First-principles data

r²SCAN+rVV10 gives a surface C atom (bonded to H and 3 C; 0.1 Å above the adsorbate-free surface's top heavy atom) beside reacted AlMe2Cl (split into CH2AlCl (on C), CH3 (on C) and H (on C)) on bare diamond(100), with symmetric dimers (2×1) (coverage 0.99 per nm²) (remark: other products may be lower) a bond length C-H of 1.09 Å, a shortest bond length C-C of 1.53 Å and a longest bond length C-C of 1.63 Å. r²SCAN with semicore states predicts that an O atom (bonded to 1 In, 1 Ga and 1 Zn at 1.86 to 2.11 Å) in amorphous In-Ga-Zn oxide (In:Ga:Zn = 1:4:1) (defect-free, quenched sample 8) (remark: such values missed their lab check; a learned potential made the glass) has a quadrupole coupling C_Q of ¹⁷O of 4.14 MHz. PBEsol gives the band of the antisymmetric Mo-F stretch of F bonded to Mo (one mode per cell) at the reacting site after the step MoF6 → MoF5* + F* on bare monoclinic HfO2(-111) (1.3 nm² cell) (remark: not checked against measurements; other bonds also changed, which the equation doesn't show; the product may have lower forms; rough, from few k-points) an infrared intensity (per cell, summed over both in-plane directions) of 280 km/mol. r²SCAN gives Ca migration by the vacancy mechanism in OsAl [Pm-3m] (on Al's site, paired with a vacancy of Al) a Bader charge of Ca (at the transition state) of 1.15 e, a magnetic moment of Ca (at the transition state) of 0 μB, a relaxation volume (at the transition state) of 12.2 Å³, a shortest Ca-Os distance (at the transition state) of 2.72 Å and a shortest Ca-Al distance (at the transition state) of 2.98 Å. r²SCAN with semicore states gives an In atom (bonded to 7 O at 2.17 to 2.59 Å) in amorphous multicomponent oxide with In, Ga and Zn cations in a mole ratio of 1:2:1 (defect-free, melt-quenched sample 7) (remark: such values missed their lab check, which had only other elements; a learned potential made the glass) a quadrupole coupling C_Q of ¹¹⁵In of 165 MHz. optB86b-vdW on r²SCAN geometries gives Fe at the N position in cubic ZrN [#225] (Δμ_i ≤ 0 and vacancy E_f ≥ 0 as the only bounds on the rich limits, no limits from other compounds) (remark: not checked against measurements) a solution energy (Zr-rich, Fe from bulk Fe) of 2.53 eV and a solution energy (N-rich, Fe from bulk Fe) of 5.34 eV. RPBE gives a Sn monomer on Rh(100) (remark: the same calculation in r2SCAN+rVV10 missed its lab check on metal adatoms) an adsorption energy from the free atom (negative if bound) of -4.583 eV. RPBE//rev-vdW-DF2 gives the reaction Ir(EtCp)(cod)* + H* → Ir(cod)* + EtCpH* on Ir(100) (EtCpH: 1-ethylcyclopentadiene, cod: 1,5-cyclooctadiene) (remark: this method puts whole depositions too far uphill) a reaction energy (each species adsorbed separately) of -2.63 eV. HISS predicts that S on Si's site near the interface of pseudomorphic Si0.75Ge0.25 on Si(001) (d = 2.1 Å into Si from interface 1, 4 bonded Si neighbours) (remark: one site in one model; the same calculation in HSE06 missed its lab check) has an effective correlation energy U (charge +1) of 0.68 eV. LAK on r²SCAN geometries gives an O atom (bonded to 2 Ga and 1 Zn; 3.83 Å from the defect) at interstitial H (charge +1; as a hydroxyl; nearest metals Ga at 2.4 Å, Zn at 2.5 Å, Zn at 2.5 Å, Zn at 2.7 Å and Zn at 2.7 Å) in amorphous Ga-Zn-O with Ga:Zn = 1:2 (remark: such values missed their lab check; a learned potential made the glass; includes a lasting rearrangement of the glass) a quadrupole coupling C_Q of ¹⁷O of 4.67 MHz. r²SCAN predicts that an O atom (bonded to 2 In and 2 Zn; 2.57 Å from the defect) at an O vacancy holding two H (charge +2; as one H on metal and a hydroxyl; the missing O was bonded to 4 In; nearest metals In at 2.1 Å, In at 2.3 Å, In at 2.3 Å, In at 2.7 Å and Zn at 3.7 Å) in amorphous In-Zn-O with In:Zn = 2:1 (remark: not checked against measurements; a learned potential made the glass; without the cell's charged background, about 0.2 eV higher per unit of positive charge; with the core hole its sign may differ) has an initial-state O 1s binding-energy shift (relative to its element's mean in the defect-free film) of 0.10 eV and an initial-state O 1s binding-energy shift (relative to the same atom without the defect) of 0.38 eV. DD-PBE0 on HSE06 geometries gives the complex formed by C at the O position and F at the O position in alpha-Al₂O₃ [#167] (charge +1, spin 1, about C1 symmetry, nucleus: Al with 5 O at 1.85 to 1.99 Å and 1 C at 1.97 Å, 1.97 Å from the atom with the most spin) (remark: the ground state is unsure; the isotropic part lacks core polarization) an isotropic ²⁷Al hyperfine coupling a of 12.7 MHz and an axial ²⁷Al hyperfine coupling b (A∥ = a + 2b) of 4.33 MHz. PBE0-D3(BJ)//ωB97X-D3(BJ) gives ion-pair production in the gas phase (e + Cr(CO)₅(NH₃) → CO⁺ + Cr(CO)₄(NH₃)⁻ + e) (remark: not checked against measurements) a thermochemical threshold energy at 0 K of 14.41 eV. PBEsol gives B diffusing along the Ir(111)/TiN(111) CSL interface (N termination) (16:13 coincidence cell, rotation angle 13.9°, TiN strained by 0.8% and 0.8%) (remark: the same calculation in r2SCAN missed its lab check; an idealized interface) a segregation energy from its most stable site in bulk Ir (negative if bound) of -1.53 eV. HSE06 gives Au at the Ti position in tetragonal SrTiO₃ (charge -2, spin 1/2, about C1 symmetry, nucleus: Ti with 6 O at 1.81 to 2.03 Å, 3.92 Å from the atom with the most spin) (remark: not checked against measurements; this charge is never the stable one; some of the distortion may be the host's own) a quadrupole coupling eQVzz/h of ⁴⁷Ti of -20.1 MHz and a field-gradient asymmetry η of 0.20. DD-PBE0 on r²SCAN geometries predicts that an interstitial Rh atom in amorphous SiOC with 9% C and no H (+2 charge state, Fermi level at the middle of the gap, averaged over supercells using the most stable site in each) (remark: not checked against measurements; the glass is a bond-switching model; this method may prefer other sites) has a solution energy (against a free Rh atom) of 0.62 eV. BEEF-vdW on rev-vdW-DF2 geometries gives an ordered monolayer of the alkyne C12H5F17 (R-C≡CH → RCC* + ½ H2, R = 1H,1H,2H,2H-perfluorodecyl) on bare Ru(0001) (2.27 molecules per nm², 1 per cell) (remark: this kind of calculation missed its lab check; such changes were mostly too negative) a change in work function on coating of 0.36 eV. HSE06 gives Ta at the Zr position in monoclinic ZrO₂ [#14] (charge 0, spin 1/2, about C1 symmetry, nucleus: O with 1 Ta at 2.12 Å and 3 Zr at 2.16 to 2.27 Å, 2.12 Å from the atom with the most spin) an isotropic ¹⁷O hyperfine coupling a of 1.44 MHz, an axial ¹⁷O hyperfine coupling b (A∥ = a + 2b) of -3.11 MHz, a net spin on the atom (in its Voronoi cell) of 0.033 electrons and a net p spin on the atom (in its PAW sphere) of 0.004 electrons. ωB97M-V/SMD//B3LYP-D4 gives Cd-S bond oxidation in an aqueous medium with H₂O₂ as the oxidizing agent (CdS represented by a Cd(OH)(H₂O)₂-SH cluster) (multistep oxidation in 1 M etchant with 3 extra explicit solvent waters) (remark: this method missed its lab check; probably too high, as this functional overestimates saddles with a long O-O bond; the metal has fewer neighbors than in many solids, so may react far more easily than its film; the metal may hold too few waters; ωB97M-V's barriers on metals are below measured ones) a gas-phase electronic part of the Gibbs energy barrier at 25 °C of 139.1 kJ/mol, a continuum solvation part of the Gibbs energy barrier at 25 °C of -9.2 kJ/mol, a zero-point part of the Gibbs energy barrier at 25 °C of -8.2 kJ/mol, a thermal enthalpy part of the Gibbs energy barrier at 25 °C of -0.6 kJ/mol and an entropic (-TΔS) part of the Gibbs energy barrier at 25 °C of 2.6 kJ/mol. DD-r²SCAN gives Ti at the Y position in C-type Y₂O₃ (6-coordinate Y site, mean Y–O bond length 2.28 Å, spin-only moments 1 μB (charge +2) and 0 μB (charge +1), charge +1 in a higher-lying local minimum) (remark: the host also self-traps holes; from an extrapolated curve; such barriers missed their lab check, and real ones can be far lower) a classical capture barrier from the configuration-coordinate curves (hole capture at charge +1) of 0.03 eV and a Marcus capture barrier (hole capture at charge +1) of 0.02 eV. HSE06 ΔSCF on r²SCAN geometries gives a Ga atom (with a share of the trapped electrons; neighbours O at 1.85, 1.87 and 1.96 Å; nearest metal In at 2.70 Å; 1.87 Å from the defect) at an O vacancy holding one H (charge -1; as H on metal; the missing O was bonded to 3 In and 1 Ga; nearest metals In at 1.8 Å, Ga at 1.9 Å, In at 2.4 Å, In at 2.8 Å and In at 3.4 Å) in amorphous In-Ga-Zn oxide (In:Ga:Zn = 10:1:1) (remark: not checked against measurements; a learned potential made the glass; it may ionize in a larger cell; metals trap two of the electrons, and in HSE06 such forms are almost never as stable as charge +1; without the cell's charged background, about 0.2 eV higher per unit of positive charge) a core-level Ga 2p binding-energy shift (relative to its element's mean in the defect-free film) of -0.56 eV. r²SCAN on HSE06 geometries predicts that F on N's site next to Mg on Ga's site in wurtzite GaN [P63mc] (charge 0, spin 1/2, about C1 symmetry, nucleus: N with 4 Ga at 1.94 to 1.96 Å, 1.96 Å from the atom with the most spin) (remark: this charge is never the stable one) has a quadrupole coupling eQVzz/h of ¹⁴N of -0.09 MHz and a net spin on the atom (in its Voronoi cell) of 0.065 electrons. RPBE predicts that S substituting for Si at the coincidence interface of tetragonal MoSi2(110) with Ta-terminated WC-type TaN(0001) (one solute atom per 0.71 nm², matched at 4:9 surface cells, rotated by 0.1°, TaN strained by 2.8% and 2.5%) (remark: not checked against measurements; an idealized interface, with no sites tried inside the TaN) has a segregation energy from a substitutional site in bulk MoSi2 (negative if bound) (most stable site) of -0.89 eV. LAK on r²SCAN geometries gives an O atom (bonded to 2 In, 1 Ga and 1 Zn; to 1 In and 2 Ga without the defect; 2.39 Å from the defect) at an O vacancy with one H 2.3 Å away (charge -1; as H on metal; the missing O was bonded to 1 In and 2 Ga; the metals nearest to the vacant site are Ga at 1.5 Å, Zn at 1.6 Å, Zn at 2.3 Å, Ga at 2.5 Å and Ga at 3.0 Å) in glassy InGaZnO₄ (remark: such values missed their lab check; a learned potential made the glass; metals trap two of the electrons, and in HSE06 such forms are almost never as stable as charge +1) a quadrupole coupling C_Q of ¹⁷O of -3.41 MHz. ωB97X-D3(BJ) gives the protolytic elimination of HCl from Ti(CH₃)Cl₃ + HCOOH to form Ti(HCOO)(CH₃)Cl₂ in the gas phase a Ti-Cl distance (reacting bond in the first reactant) of 2.17 Å, a Ti-Cl Mayer bond order (reacting bond in the first reactant) of 1.15, a Hirshfeld charge on the Ti in the first reactant of 0.45 e, a H-O distance (reacting bond in the second reactant) of 0.97 Å and a H-O Mayer bond order (reacting bond in the second reactant) of 0.95. ωB97M-V//r²SCAN+rVV10 predicts that NH₂ adsorbed on Ge(111)-(1×1)-H with monolayer H termination of the top Ge atoms (coverage 0.80 per nm², reacted: NH3 (with H from the surface, unbound)) (remark: not checked against measurements; other products may be lower) has a reactive adsorption energy from the gas (negative if exothermic) of -1.86 eV. r²SCAN predicts that layered hexagonal (held flat) ZnO with Na on 4.17% of the cation sites and Y on 4.17% of the cation sites (stress-free, one quasi-random Zn44Na2Y2O48 cell) (remark: not checked against measurements) has an energy relative to the wurtzite phase of 95.2 meV per formula unit. r²SCAN predicts that Ni_i in amorphous GeSe (for q = 0, averaged over cells with only the lowest-energy site of each counted) (remark: not checked against measurements; a learned potential made the glass) has a solution energy (against bulk Ni) of -0.36 eV and a solution energy (against a free Ni atom) of -4.95 eV. rev-vdW-DF2 gives the band of the Si-O stretch of OH bonded to Si (mixed with the bend of OH bonded to Si; motion of the slab's own bonds; 5 modes per cell) at the reacting site before the step O-H* + BCl3 → O-BCl2* + HCl on (101) surface of α-cristobalite SiO₂ with 4.9 Q³ silanols/nm² (supercell cross-section 1.6 nm²) (remark: such values missed their lab check in r2SCAN+rVV10) a harmonic wavenumber (intensity-weighted mean) of 894 cm-1. r²SCAN+rVV10 on rescaled r²SCAN geometries predicts that the V_Al–N complex in cubic PtAl₂ [#225] (N adjacent to 4 Al, after one Pt hops from its regular site into the Al vacancy) (remark: not checked against measurements; the lowest interstitial has a host atom off its site, which may take a high barrier to reach; in the undisturbed crystal it would dissolve less, bind to vacancies much more strongly and perhaps move faster; a site further from the vacancy may bind it more) has a binding energy of interstitial N to the vacancy (positive if they attract, without zero-point energy) of 0.09 eV and a binding energy of interstitial N to the vacancy (positive if they attract, with zero-point energy from r2SCAN) of 0.09 eV. r²SCAN+rVV10 gives a slab model of the monoclinic ZrO₂ (001) surface (P21/c, free-standing, 6 cation layers) (2 × 1 lateral supercell, no passivation, Zn_Zr ×1 and V_O ×1 per 54 Å² cell, dopants in the mid-slab layers) (remark: not checked against measurements; the doped film is only metastable) a mean change on doping in the bond vectors of cation layer 1 (counted from the surface, mean of both faces) of 0.14 Å, a mean change on doping in the bond vectors of cation layer 2 (counted from the surface, mean of both faces) of 0.19 Å and a mean change on doping in the bond vectors of cation layer 3 (counted from the surface, mean of both faces) of 0.37 Å. r²SCAN predicts that interstitial Cl in amorphous In-Ga-Zn oxide (In:Ga:Zn = 5:1:6) (at a site where it rests at charge -1 as a chloride ion, with Cl bonded to Zn at 2.34 Å, Zn at 2.43 Å, Zn at 2.51 Å, Fermi level at the conduction band minimum, against ½Cl2) (remark: a learned potential made the glass; not checked against measurements; one site in one model; includes a lasting rearrangement of the glass) has a formation energy (charge -1) of -1.08 eV.